Formula	Symmetry	Method	Remark	Mixing enthalpy with respect to P3m1 In2CO and P3m1 Al2CO [meV per atom]
AlInCO	P3m1	DFT (PBEsol)	doubtful: the cell and its end members may not have kept one structure	226.2